DFT results

At the TM level, cubic yttrium aluminum nitride Y3AlN [Pm-3m] (+0.8% biaxial strain in the (111) plane) shows a density of states within about 0.2 eV of the Fermi energy of 0.412 states/eV per atom, a strain energy of 1.679 meV per atom and a mean in-plane stress σ_∥ (positive = tensile) of 1.629 GPa.
According to LDA (VWN), trigonal zirconium titanium selenide ZrTi2Se6 [P-3m1] has a density of states within about 0.2 eV of the Fermi energy of 0.292 states/eV per atom.
According to r2SCAN+SOC, cubic Nb-Ta compound Nb3Ta [Fm-3m] has a density of states within about 0.2 eV of the Fermi energy of 1.431 states/eV per atom and a mean magnitude of the group velocity on the Fermi surface of 5.298 10⁵ m/s.
According to HSE06, orthorhombic zirconium indium nitride Zr3InN [Pmmm] has a density of states within about 0.2 eV of the Fermi energy of 0.504 states/eV per atom.
At the PBEsol+SOC level, cubic Si4C3Ge [P-43m] (at 16 GPa) shows a density of states within about 0.2 eV of the Fermi energy of 0.133 states/eV per atom.
According to LDA, C54 titanium digermanide [Fddd] has a density of states within about 0.2 eV of the Fermi energy of 0.350 states/eV per atom.
According to r2SCAN, tetragonal V-Cu compound V2Cu3 [I4/mmm] (on the lattice of V2Co3) has a density of states within about 0.2 eV of the Fermi energy of 0.859 states/eV per atom.
At the r2SCAN+SOC level, SrPt2Al [R-3m] shows a density of states within about 0.2 eV of the Fermi energy of 0.387 states/eV per atom and a mean magnitude of the group velocity on the Fermi surface of 6.089 10⁵ m/s.